rhombohedral CdMnS2 (cadmium manganese sulfide) (R3m, #160), In_Mn defect, 14.3% In
functional: RPBE+U
net magnetic moment of the simulation cell (spin only): 29.07 μB
largest atomic spin magnetic moment: 4.512 μB

trigonal Al6PAs5 (P3m1, #156), neutral v_As defect (site 1 of 5), 36-atom cell
functional: PBEsol+D3(BJ)
net magnetic moment of the simulation cell (spin only): 1 μB
largest atomic spin magnetic moment: 0.060 μB

monoclinic GaAlN2 (gallium aluminum nitride) (Cm, #8), neutral v_N defect (site 4 of 6), 36-atom cell
functional: r2SCAN+D3(BJ)-ATM
net magnetic moment of the simulation cell (spin only): 1 μB
largest atomic spin magnetic moment: 0.043 μB

rhombohedral MnS (manganese sulfide) (R-3m, #166), Cu_Mn defect, 1 in 14
functional: GGA-PBEsol
net magnetic moment of the simulation cell (spin only): 4 μB
largest atomic spin magnetic moment: 3.916 μB